Q: What does DFT-PBE give for a Bi(Ti) center in PbLa2TiO6 (lead lanthanum titanium oxide) (R-3) (1 out of 4)?
A: The substitutional energy is 7.20 eV.

Q: What does PET-OMat-S (machine-learned potential) give for a Ge(Al) center in AlSb (aluminum antimonide) (P3m1) (1 out of 18)?
A: The substitutional energy is 0.84 eV.